Calculated properties

DFT (PBEsol) predicts that GaAlS3 (space group Pnma) has a lowest optical-branch frequency at the BZ center (negative for an imaginary mode) of 35.44 cm^-1. DFT (PBEsol) predicts that Sb on the Sn site in Pd2AgSn2 (space group P-3m1, No. 164) (1 of 12 replaced) has a DOS within ~0.4 eV of EF of 0.294 states/eV per atom.